Calculated properties

UCe$_{2}$Tl$_{2}$Se$_{6}$ in C2/m | r²SCAN+rVV10 | net moment: 0.0 μB/atom
C13H11N3O in P-1 | r²SCAN+rVV10 | energy above hull: 202 meV/atom | cohesive energy: 5.18 eV/atom | density: 1.43 g/cm³
Zn$_{2}$Ag$_{3}$Pd$_{4}$ in C2/m | r²SCAN | absorption of a small sphere in water (400 to 700 nm): 23 μm²/μm³ | absorption of a small sphere in water (700 to 1350 nm): 5.7 μm²/μm³
LaCaPTe in R3m | r²SCAN+rVV10 | shear modulus: 34.6 GPa | Young's modulus: 86.0 GPa | Poisson ratio: 0.24 | density: 4.71 g/cm³ | hydrostatic bulk modulus: 55.5 GPa | universal anisotropy index: 0.48